DFT results

monoclinic Hf₂Ni₃Cu₄ (C2/m), (001) slab, film thickness 6.0 Å
functional: DFT (r2SCAN)
average nearest-neighbor distance: 2.502 angstrom
separation of the film's two opposite outermost atomic planes: 4.126 angstrom
smallest interatomic separation: 2.360 angstrom

tetragonal KRh₂P₂ (I4/mmm), (101) slab, film thickness 7.4 Å
functional: DFT (r2SCAN)
average nearest-neighbor distance: 2.509 angstrom
separation of the film's two opposite outermost atomic planes: 6.465 angstrom
smallest interatomic separation: 2.227 angstrom

tetragonal Y₃NbRu₄ (P4/mmm), (110) slab, film thickness 6.9 Å
functional: DFT (r2SCAN)
average nearest-neighbor distance: 2.747 angstrom
separation of the film's two opposite outermost atomic planes: 5.144 angstrom
smallest interatomic separation: 2.537 angstrom

tetragonal YPd₇Si₂ (I4/mmm), (100) slab, film thickness 6.0 Å
functional: DFT (r2SCAN)
average nearest-neighbor distance: 2.498 angstrom
separation of the film's two opposite outermost atomic planes: 4.087 angstrom
smallest interatomic separation: 2.401 angstrom

NiAs-type niobium monosulfide (P6₃/mmc), (11-20) slab, film thickness 4.9 Å
functional: DFT (r2SCAN)
average nearest-neighbor distance: 2.433 angstrom
separation of the film's two opposite outermost atomic planes: 3.588 angstrom
smallest interatomic separation: 2.378 angstrom

WRu₃Al₂, slab cut parallel to the (110) plane, approx. thickness: 8 Å, orientation: {110} (parent cubic basis), substitution: Ni for outermost Al
functional: DFT (PBEsol)
average nearest-neighbor distance: 2.500 angstrom
z_max − z_min of the atomic positions: 6.415 angstrom
first-neighbor distance from a substitutional site to the film's host atoms: 2.467 angstrom

RbLiCdS2 (C2/m), (010) surface, 6.3 Å film
functional: hybrid DFT (HSE06)
average nearest-neighbor distance: 2.554 angstrom
separation of the film's two opposite outermost atomic planes: 4.633 angstrom
smallest interatomic separation: 2.287 angstrom

tetragonal MgLaPd₂Zn (I-4m2), (100) slab, film thickness 4.0 Å
functional: DFT (r2SCAN)
average nearest-neighbor distance: 2.634 angstrom
separation of the film's two opposite outermost atomic planes: 3.003 angstrom
smallest interatomic separation: 2.532 angstrom

tetragonal Mg₅Au₃ (I4/mcm), (100) slab, film thickness 10.6 Å
functional: DFT (r2SCAN)
average nearest-neighbor distance: 2.725 angstrom
separation of the film's two opposite outermost atomic planes: 9.866 angstrom
smallest interatomic separation: 2.663 angstrom

monoclinic NbMn₂S₆ (C2/m), 2D sheet, layer number N = 1
functional: r²SCAN+D3(BJ)
average nearest-neighbor distance: 2.348 angstrom
z_max − z_min of the atomic positions: 2.970 angstrom
unit-cell edge length a: 3.345 angstrom
b: 17.24 angstrom

triclinic Ta₃W₂Mo₂ (P-1), (001) slab, film thickness 11.9 Å
functional: DFT (r2SCAN)
average nearest-neighbor distance: 2.665 angstrom
separation of the film's two opposite outermost atomic planes: 10.69 angstrom
smallest interatomic separation: 2.578 angstrom

tin (Sn), slab cut parallel to the (110) plane, around 8 angstroms thick, outermost tin swapped out for silicon
functional: DFT (PBEsol)
average nearest-neighbor distance: 2.906 angstrom
z_max − z_min of the atomic positions: 6.764 angstrom
first-neighbor distance from a substitutional site to the film's host atoms: 2.686 angstrom

monoclinic NbPt₆Ni₂ (C2/m), (100) slab, film thickness 5.5 Å
functional: DFT (r2SCAN)
average nearest-neighbor distance: 2.582 angstrom
separation of the film's two opposite outermost atomic planes: 4.386 angstrom
smallest interatomic separation: 2.490 angstrom

cubic Li₂MgIn (Fm-3m), (110) slab, film thickness 9.4 Å
functional: DFT (r2SCAN)
average nearest-neighbor distance: 2.937 angstrom
separation of the film's two opposite outermost atomic planes: 8.227 angstrom
smallest interatomic separation: 2.905 angstrom

Ba3MgAg2 (P4/mmm), (110) surface, 8.6 Å film
functional: DFT (r2SCAN)
average nearest-neighbor distance: 3.476 angstrom
separation of the film's two opposite outermost atomic planes: 6.012 angstrom
smallest interatomic separation: 3.314 angstrom

Y4Ga2N (I4/mmm), (001) surface, 7.4 Å film
functional: DFT (r2SCAN)
average nearest-neighbor distance: 2.566 angstrom
separation of the film's two opposite outermost atomic planes: 4.808 angstrom
smallest interatomic separation: 2.320 angstrom